DFT results

Ba2PbPdO4 (space group I4/mmm)
functional: MACE-MPA-0 (machine-learned potential)
remark: doubtful: the cell and its end members may not have kept one structure
E_mix (ref. Ba3PdO4 and Pb3PdO4, both I4/mmm): -68.77 meV per atom

Ca1 Ru3 Ta2 (space group P4/mmm)
functional: PBEsol
DOS within ~0.4 eV of EF: 0.547 states/eV per atom
polycrystalline shear modulus in the Voigt-Reuss-Hill approximation: 82.35 GPa
E_VRH: 209.4 GPa
C11: 323.2 GPa
C12: 100.3 GPa
C13: 85.27 GPa

O6 Pb2 Sn1 Ti1 (space group Pmm2)
functional: PBEsol
mean atomic volume: 13.1 Å^3/atom

Ga1 Rh3 (space group Pmmn), (100) facet, 4.4-Å-thick slab
functional: r2SCAN
work function Φ: 4.83 eV

Ag12 Sb3 Sn1 (space group Fmm2)
functional: r2SCAN
DOS within ~0.4 eV of EF: 0.227 states/eV per atom
E_mix (ref. Ag3Sn and Ag3Sb, both Pmmn): -0.522 meV per atom

Sr14CaMg (space group P4/mmm), neutral H interstitial, 32-atom cell, from the pure elements
functional: OFR2
remark: doubtful: it includes the strain energy of another functional's geometry
E_f: -0.82 eV

zincblende aluminum arsenide (space group F-43m)
functional: GW (G0W0@PBE)
calculated bandgap energy: 2.00 eV
expt.: band gap 2.2 eV (0 K)

CoNiCu6 (space group R3m), (11-20) surface, 3.7 Å film
functional: PBEsol
work function Φ: 4.49 eV

Cd3 S1 Se1 Te1 (space group Cc), (010) facet, 7.5-Å-thick slab
functional: r²SCAN+D4
electron affinity (EA): 4.03 eV

C1 F2 Sc2 (space group P-3m1)
functional: PET-MAD-S 1.6+D3(BJ) (machine-learned potential)
E_f: -2.75 eV per atom

Mg1 Pt2 Y1 (space group Fm-3m)
functional: SevenNet-l3i5 (machine-learned potential)
polycrystalline shear modulus in the Voigt-Reuss-Hill approximation: 10.66 GPa
E_VRH: 31.06 GPa
C11: 128.0 GPa
C12: 117.2 GPa
C44: 16.72 GPa
Voigt-Reuss-Hill Poisson ratio ν_VRH: 0.457

Ge2 Ru1 Sc6 (space group P-62m), (10-10) facet, 6.2-Å-thick slab
functional: PBEsol
DOS within ~0.2 eV of EF: 0.965 states/eV per atom

B2 Bi1 Hf3 (space group P63/mmc), V_Hf⁰ center (6-fold site), 36 atoms per supercell, pure elements as reference
functional: PET-OMAD-S (machine-learned potential)
E_f: 8.06 eV

Cu2 La2 O5 (space group Pbam), Pb_Cu center, 1 of 8 replaced
functional: r2SCAN
DOS within ~0.4 eV of EF: 0.215 states/eV per atom

Ge2 S1 Sn2 Te3 (space group R3m), Al_Sn center (3-fold site), 1 of 8 replaced
functional: PBEsol
energy of substitution: -0.18 eV

Se5 Sn6 (space group C2/m)
functional: r2SCAN
average distance from Se to its 6 nearest neighbors: 3.010 Å

MgZnRhO4 (space group Imma), B substituting for Zn, 1 in 4
functional: r2SCAN
DOS within ~0.4 eV of EF: 0.240 states/eV per atom
degree of spin polarisation around EF: -55.35 %
total magnetization of the cell: 2.989 μB
maximum site-projected spin moment: 0.513 μB

Cu1 Rh1 Si2 Zr1 (space group I-4m2), Zr_Cu⁰ center, 25-site supercell
functional: PBEsol
DOS within ~0.4 eV of EF: 0.351 states/eV per atom

Co1 Ir2 Mo1 (space group Amm2), Fe_Ir center (site 2 of 3), 1 of 16 replaced
functional: r2SCAN
DOS within ~0.4 eV of EF: 0.629 states/eV per atom
degree of spin polarisation around EF: 2.54 %
total magnetization of the cell: 11.33 μB
maximum site-projected spin moment: 2.368 μB

K2 S4 Sb1 Y1 (space group P2/m), Y_Sb⁰ center, 32 atoms per supercell, pure elements as reference
functional: r²SCAN+D3(BJ)
E_f: -5.65 eV

C2 Fe1 Mg1 O6 (space group R-3), Al_Fe center, 1 of 4 replaced
functional: r²SCAN+rVV10
DOS within ~0.4 eV of EF: 0.111 states/eV per atom
degree of spin polarisation around EF: -99.96 %
total magnetization of the cell: 11 μB
maximum site-projected spin moment: 3.344 μB

O4 Pu1 Sr1 (space group R-3m), (11-20) facet, 7.8-Å-thick slab
functional: HSE06
remark: doubtful
calculated bandgap energy: 1.24 eV

As3 Be4 K1 (space group P4/mmm), V_K⁰ center, 32-site supercell
functional: revTPSS
remark: doubtful
total magnetization of the cell: 0.333 μB
maximum site-projected spin moment: 0.019 μB

Al1 Cu1 N1 Sr1 (space group P4/nmm)
functional: r2SCAN
lattice parameter along the a axis: 3.763 Å
length of lattice vector c: 9.716 Å
ρ_calc: 4.638 g/cm^3
average nearest-neighbour interatomic distance: 2.180 Å
mean shortest distance from Al to any other atom: 1.784 Å